First-principles data

Formula; Theory; Energy released on binding N2 [kJ mol⁻¹]; Energy released on binding CO2 [kJ mol⁻¹]; Limiting pore diameter [Å]
Li on Ga in CHA-type silica with 0 Ge; PBE-D4; 34.2; 51.6; 3.2